Simulation summary

r²SCAN predicts that monoclinic PrHo3S6 (P21/m) has a nearest neighbours (Ho–S) of 2.64 Å and a nearest neighbours (Pr–S) of 2.92 Å.
r2SCAN+rVV10 predicts that monoclinic BaAsH (P21/m) has an electrons per atom (filled shells, H 1s) of 1.0 and a band centre from the valence band top (filled shells, H 1s) of -6.26 eV.
r²SCAN predicts that orthorhombic Pd5Zn6 (Immm) has a unscreened plasma energy of free electrons of 5.65 eV, a least unscreened plasma energy over polarisations of 4.96 eV, a plasmonic quality −ε1/ε2 at 633 nm of 0.95, a sunlight absorbed by an opaque piece of 30 %, a daylight through a 10 nm film of 38 % and a width of hyperbolic range of 0.00 eV.
r2SCAN+rVV10 predicts that rhombohedral Bi10Se3 (R-3m) has a bulk modulus of 37 GPa.